Calculated properties

reaction (CH3)2NNH2* → N(CH3)2* + NH2* on Rh(111) precovered with 1.9 acac per nm², 1.57 nm² cell, acac: acetylacetonate by r2SCAN+rVV10//rev-vdW-DF2 (remark: the same calculation in rev-vdW-DF2 missed its lab check on clean surfaces' barriers; the slab's lower magnetic state isn't used; the clean surface's cell may differ in width) => energy of the transition state less that on the clean surface, both relative to the gas 0.16 eV
N2H4* → NH2NH* + H* on Ru(0001) precovered with 1.3 dmpd nm⁻², 1.59 nm² cell, dmpd: 2,4-dimethylpentadienyl by optB88-vdW//rev-vdW-DF2 (remark: the same calculation in rev-vdW-DF2 missed its lab check on clean surfaces' barriers; the clean surface's cell may differ in width) => energy of the transition state less that on the clean surface, both relative to the gas 0.26 eV
the reaction chd* → cyclo[CH2CHCHCHCHCH]* + H* on Ir(111) precovered with 1.9 hfac per nm², 1.61 nm² cell, chd: 1,3-cyclohexadiene, hfac: hexafluoroacetylacetonate by optB88-vdW//rev-vdW-DF2 (remark: the same calculation in rev-vdW-DF2 missed its lab check on clean surfaces' barriers; the clean surface's cell may differ in width) => energy of the transition state less that on the clean surface, both relative to the gas -0.10 eV
MoO2F2* → MoOF2* + O* on Mo(110) precovered with 7.1 CH3/nm², 1.12 nm² cell by RPBE//rev-vdW-DF2 (remark: the clean surface was searched harder than the layer) => energy of the transition state less that on the clean surface, both relative to the gas 2.30 eV